Simulation summary

BN, sheet by DFT (r2SCAN) => ionization potential 6.04 eV
Sn2S3Se, sheet, +2% biaxial strain in its plane by DFT (PBE) (remark: doubtful) => ionization potential 6.26 eV
MoS2 (molybdenum disulfide), free-standing 2D crystal, ε_biax = +4.5% in plane by DFT (PBE) => ionization potential 5.67 eV
WMo2S6, free-standing 2D crystal, ε_biax = +1.2% in plane by DFT (PBE) => ionization potential 5.80 eV
ordered GaSe0.25S0.75, free-standing 2D crystal, uniaxially strained in-plane by +1.6%, normal to a shortest lattice vector, remaining dimensions unchanged by DFT (r2SCAN) (remark: doubtful) => ionization potential 6.31 eV
SnSe2 (tin diselenide), free-standing 2D crystal, ε_biax = -1.2% in plane by DFT-LDA => ionization potential 5.98 eV
CdSnI4, free-standing 2D crystal by DFT (PBE) => ionization potential 5.82 eV
CdMnCl4, free-standing 2D crystal by DFT (PBEsol) => ionization potential 6.21 eV
ordered In0.5Ga0.5Se, free-standing 2D crystal, uniaxial strain of +3.2% parallel to the shortest primitive vector by DFT (PBE) (remark: doubtful) => ionization potential 5.80 eV
Bi2Te3 (bismuth telluride), free-standing 2D crystal by DFT (PBEsol) => ionization potential 5.41 eV
Sb2S3 (antimony trisulfide), free-standing 2D crystal, ε_biax = +1% in plane by SCAN => ionization potential 6.11 eV
HfSe2 (hafnium diselenide), free-standing 2D crystal by DFT (PBE) => ionization potential 6.47 eV
Sn3GeSSe7, free-standing 2D crystal, ε_biax = +1% in plane by SCAN (remark: doubtful) => ionization potential 6.27 eV
Bi2SeTe2, free-standing 2D crystal, uniaxial strain of +1% in the sheet plane, transverse to the shortest primitive vector by HSE06@PBE (remark: doubtful) => ionization potential 6.22 eV
SnSe (tin selenide), free-standing 2D crystal, ε_biax = +1% in plane by HSE06@PBE => ionization potential 4.46 eV
ordered SnSe0.5Te0.5, free-standing 2D crystal, ε_biax = +3% in plane by DFT (PBEsol) (remark: doubtful: the k-points may have missed a band edge, or a crossing of bands) => ionization potential 4.42 eV
GaN (gallium nitride), free-standing 2D crystal by DFT (PBEsol) => ionization potential 5.42 eV
PtSe2, sheet, -1.5% biaxial strain in its plane by DFT (PBEsol) => ionization potential 5.59 eV
Sb2SeTe2, sheet by WC (remark: doubtful) => ionization potential 5.02 eV
GeSb2Se2Te2, free-standing 2D crystal by DFT (PBE) (remark: doubtful) => ionization potential 5.83 eV
Al2SeS, sheet by DFT (PBEsol) (remark: doubtful) => ionization potential 6.09 eV
ordered W0.5Mo0.5S2, free-standing 2D crystal, uniaxial strain of +1.5% in the sheet plane, transverse to the shortest primitive vector by DFT (r2SCAN) => ionization potential 5.97 eV
GeNBr, sheet by DFT (PBE) => ionization potential 6.43 eV
BiAsS3, free-standing 2D crystal by HSE06@PBE => ionization potential 6.17 eV
TaReSe4, free-standing 2D crystal by DFT (PBEsol) => ionization potential 5.27 eV
ordered Cd0.5Zn0.5Cl2, free-standing 2D crystal, ε_biax = +1% in plane by DFT (PBE) => ionization potential 7.91 eV
BiGe2SbS5, sheet by BLYP (remark: doubtful) => ionization potential 5.41 eV
GaGe2SbS5, free-standing 2D crystal, in the unit cell of ScGe2SbS5 by DFT (PBE) (remark: doubtful) => ionization potential 5.86 eV
Hf3TiSSe7, free-standing 2D crystal by DFT (PBEsol) => ionization potential 5.40 eV
HfSSe, free-standing 2D crystal by hybrid DFT (HSE06) => ionization potential 6.19 eV
SnGeSeTe, free-standing 2D crystal, uniaxially strained in-plane by +1.6%, normal to a shortest lattice vector, remaining dimensions unchanged by DFT-LDA (remark: doubtful) => ionization potential 4.26 eV
As2Te3 (arsenic telluride), free-standing 2D crystal, uniaxial Δa/a0 = +1.5% at fixed transverse dimensions, with a the shortest lattice vector by DFT (PBE) => ionization potential 4.72 eV